Simulation summary

At the G₀W₀@r²SCAN level, 3R-BN shows a computed least direct gap by G0W0 with spin-orbit coupling of 6.99 eV and a computed excess of the least direct gap over the band gap by G0W0 with spin-orbit coupling of 0.57 eV. According to DFT-r2SCAN, trigonal Sc₂Zr₂Tl₄C₃ [P3̄m1] has a volume of 19.5 Å³ per atom. At the DFT-r2SCAN level, a (001)-oriented orthorhombic Li₂Ta₅Ru₃Ir₃Al₂Sn₃ surface [Imm2] (remark: may be polar) shows a surface energy of 2.22 J/m². According to r²SCAN+rVV10, cubic Y₃CoI₃ [I4₁32] (no spin) has an energy of formation of -0.98 eV per atom. At the DFT-r2SCAN level, a (001)-oriented tetragonal SrNiRhGa₂ surface [P4/nmm] (remark: on the first side of (001), C next to Ni and Sr, H to Ni) shows a barrier to splitting gaseous CH4 in r2SCAN of 0.77 eV, a barrier to splitting adsorbed CH4 in r2SCAN of 0.89 eV and a transition-state energy for splitting CH4 in r2SCAN of 0.77 eV. According to DFT-r2SCAN, monoclinic SrLaZnSbO₆ [P2₁] has a volume of 12.8 Å³ per atom. At the DFT-r2SCAN level, Y4MgW2O12 [C2/m] shows a net moment of 0.00 μB per atom. According to r²SCAN+rVV10, a (210)-oriented cubic Rh₂InAl surface [Fm3̄m] has a surface energy of 2.03 J/m². At the DFT-r2SCAN level, monoclinic SnSiO₃ [P2/c] shows a density of 4.85 g/cm³, an energy above competing phases of 94 meV/atom and a cohesive energy of 5.57 eV/atom. According to DFT-r2SCAN, LiHf4Ta14Re16Bi4 [P4/mmm] has an energy of formation of -0.43 eV per atom. At the DFT-r2SCAN level, CaMn2B2C [I4/mmm] shows a net moment of 0.00 μB per atom. At the DFT-r2SCAN level, orthorhombic Ba₅Ta₂O₁₀ [Ama2] shows a volume of 17.2 Å³ per atom.